Computed values

| Compound | Symmetry | Theory | Splitting of the top two valence bands [eV] |
|---|---|---|---|
| LaCO3F | P-62m | r²SCAN | 0.00 |
| C13H11CdCl2NO5 | P21 | r2SCAN+rVV10 | 0.00 |